DFT results

zinc blende Ge0.5Si0.5, palladium-for-silicon substitution by r2SCAN with HSE06 band edges -> most positive thermodynamically stable charge state 1 e
cubic ordered Mg0.125Zn0.875Se in F-43m, no. 216, tantalum-for-zinc substitution, ordered alloy, Wyckoff position 4b, coordinated by 4 Se at an average distance of 2.47 Å by DD-RSH-CAM -> most positive thermodynamically stable charge state 3 e, minimum stable charge q_min 0.00 e
α-calcium fluoride, niobium-for-calcium substitution by hybrid DFT (HSE06) -> most positive thermodynamically stable charge state 3 e, minimum stable charge q_min -1 e
monoclinic Al7BN8 in Cm, no. 8, chromium-for-aluminum substitution, ordered alloy, Wyckoff position 4b, coordinated by 4 N at an average distance of 1.90 Å by hybrid DFT (HSE06) (remark: a charge may not be stable; this method missed its lab check) -> most positive thermodynamically stable charge state 3 e
magnesium aluminum oxide spinel in Fd-3m, no. 227, barium-for-aluminum substitution by DD-RSH-CAM (remark: a lower state may be missing; a further charge may be stable; this method missed its lab check) -> most positive thermodynamically stable charge state 2 e, minimum stable charge q_min -1 e
orthorhombic lead zirconium oxide (PbZrO3) in Pbam, no. 55, interstitial manganese by r2SCAN with HSE06 band edges (remark: a lower state may be missing; a further charge may be stable) -> most positive thermodynamically stable charge state 4 e
cubic ordered AlSb0.75As0.25 in P-43m, no. 215, iodine-for-arsenic substitution, alloy with an ordered atomic arrangement by r2SCAN+rVV10 with HSE06 band edges (remark: a further charge may be stable) -> most positive thermodynamically stable charge state 2 e, minimum stable charge q_min 0.00 e
1T-hafnium disulphide, interstitial argon by r2SCAN+rVV10 with HSE06 band edges (remark: the carriers may be the host's own; a lower state may be missing; a charge may not be stable; a further charge may be stable) -> most positive thermodynamically stable charge state 2 e, minimum stable charge q_min 0.00 e
cadmium telluride (CdTe), cobalt-for-cadmium substitution by r2SCAN+rVV10 with HSE06 band edges (remark: a charge may not be stable; this method missed its lab check) -> most positive thermodynamically stable charge state 0.00 e, minimum stable charge q_min -1 e
cubic scandium(III) oxide, interstitial molybdenum by r2SCAN with HSE06 band edges (remark: a lower state may be missing; a further charge may be stable) -> most positive thermodynamically stable charge state 6 e, minimum stable charge q_min 0.00 e
galena (lead sulphide), phosphorus-for-sulfur substitution by r2SCAN+rVV10 with HSE06 band edges (remark: this method missed its lab check) -> most positive thermodynamically stable charge state 0.00 e, minimum stable charge q_min -1 e
tetragonal ordered Mg0.5Zn0.5Se in P-4m2, no. 115, palladium-for-magnesium substitution, alloy with an ordered atomic arrangement by r2SCAN+rVV10 with HSE06 band edges -> most positive thermodynamically stable charge state 1 e
beta-molybdenum disilicide, interstitial manganese by r2SCAN with HSE06 band edges (remark: a lower state may be missing; a further charge may be stable; this method missed its lab check) -> most positive thermodynamically stable charge state 0.00 e
rhombohedral LN in R3c, no. 161, rhenium-for-niobium substitution by DD-RSH-CAM -> most positive thermodynamically stable charge state 2 e, minimum stable charge q_min -4 e
triclinic ordered GeSe0.75S0.25 in P-1, no. 2, antimony-for-selenium substitution, alloy with ordered site occupancy, 2i crystallographic site with 3 adjacent germanium atoms, 2.57 Å away on average by DD-RSH-CAM (remark: a further charge may be stable; this method missed its lab check) -> most positive thermodynamically stable charge state 0.00 e, minimum stable charge q_min -1 e
cubic ordered Ga0.75Al0.25P in P-43m, no. 215, palladium-for-gallium substitution, alloy with an ordered atomic arrangement by r2SCAN with HSE06 band edges -> most positive thermodynamically stable charge state 1 e
tetragonal germanium oxide, interstitial iron by hybrid DFT (HSE06) (remark: a lower state may be missing; a charge may not be stable; a further charge may be stable; this method missed its lab check) -> most positive thermodynamically stable charge state 4 e
cubic ordered ZnSe0.25S0.75 in P-43m, no. 215, interstitial platinum, alloy with an ordered atomic arrangement by r2SCAN with HSE06 band edges (remark: a lower state may be missing) -> most positive thermodynamically stable charge state 2 e, minimum stable charge q_min 0.00 e
YAG (yttrium aluminum garnet), bromine-for-oxygen substitution by DD-RSH-CAM (remark: a further charge may be stable; a lower state may be missing; the carriers may be the host's own; a charge may not be stable; this method missed its lab check) -> most positive thermodynamically stable charge state 5 e, minimum stable charge q_min -1 e
GaAl7N8 in Cm, Bi on Al's site, an ordered alloy, on the 4b site with 4 N neighbours at a mean 1.89 Å by DD-RSH-CAM -> most positive thermodynamically stable charge state 2 e, minimum stable charge q_min -2 e
tetragonal barium titanium oxide in P4mm, no. 99, cerium-for-barium substitution by r2SCAN with HSE06 band edges (remark: the perfect host is probably unstable at 0 K; a further charge may be stable; not checked against measurements) -> most positive thermodynamically stable charge state 2 e
cubic ordered In0.25Al0.75P in P-43m, no. 215, oxygen-for-phosphorus substitution, alloy with an ordered atomic arrangement by r2SCAN with HSE06 band edges (remark: a further charge may be stable; this method missed its lab check) -> most positive thermodynamically stable charge state 1 e, minimum stable charge q_min -1 e
orthorhombic antimony(III) selenide, interstitial palladium by hybrid DFT (HSE06) (remark: a lower state may be missing; a charge may not be stable; a further charge may be stable; this method missed its lab check) -> most positive thermodynamically stable charge state 4 e
monoclinic zirconium oxide, arsenic-for-oxygen substitution, 4e site, 3 Zr + 1 O neighbors, mean distance 2.21 Å by r2SCAN with HSE06 band edges (remark: a further charge may be stable; this method missed its lab check) -> most positive thermodynamically stable charge state 7 e
paraguanajuatite (bismuth triselenide), interstitial cobalt by r2SCAN+rVV10 with HSE06 band edges (remark: a lower state may be missing; a further charge may be stable; this method missed its lab check) -> most positive thermodynamically stable charge state 2 e, minimum stable charge q_min 0.00 e
2H-MoTe2 in P63/mmc, interstitial Ag by hybrid DFT (HSE06) (remark: a lower state may be missing; a further charge may be stable; this method missed its lab check) -> most positive thermodynamically stable charge state 1 e, minimum stable charge q_min 0.00 e
monoclinic BiSbTe3 in P2/m, no. 10, tungsten-for-bismuth substitution, alloy with an ordered atomic arrangement by hybrid DFT (HSE06) (remark: a charge may not be stable; this method missed its lab check) -> most positive thermodynamically stable charge state 2 e
rhombohedral bismuth(III) telluride in R-3m, no. 166, zirconium-for-bismuth substitution by DD-RSH-CAM (remark: a further charge may be stable; this method missed its lab check) -> most positive thermodynamically stable charge state 1 e, minimum stable charge q_min 0.00 e